Simulation summary

[vdW-DF3-opt2] Cu4Cd2SiGeSe4Te4 (P1) (remark: doubtful: it includes the strain energy of another functional's geometry): energy of mixing from Cu2CdSiSe2Te2 and Cu2CdGeSe2Te2 in the C2 structure = 0.895 meV/atom